Calculated properties

Na2Ga2O2SSe [No. 6], +2% biaxial strain parallel to (001) | r2SCAN meta-GGA | volume: 19.5 Å³/atom